Simulation summary

argutite (germanium oxide), migration of the Ca interstitial, path: the lowest for long-range travel along one line, charge +2 by r2SCAN (remark: a rival form or path lies close; not checked against measurements) -> pressure derivative of the migration barrier, dE_m/dP 2.1 Å3, strain derivative of the migration barrier for biaxial strain in the (001) plane (tensile positive) -280 meV/%, minimum strain derivative of the migration barrier over orientations, uniaxial stress along [100] (tensile strain positive) -127 meV/%, max. dE_m/dε over orientations (uniaxial stress ∥ [100], tensile ε > 0) -21 meV/%
hcp cobalt metal (space group P63/mmc, #194), vacancy-assisted diffusion of substitutional Au on Co sites, path: the lowest for long-range travel by RPBE (remark: a rival form or path lies close; this method missed its lab check) -> pressure derivative of the migration barrier, dE_m/dP 1.9 Å3, strain derivative of the migration barrier for biaxial strain in the (001) plane (tensile positive) -23 meV/%, minimum strain derivative of the migration barrier over orientations, uniaxial stress along [100] (tensile strain positive) -41 meV/%, max. dE_m/dε over orientations (uniaxial stress ∥ [100], tensile ε > 0) 47 meV/%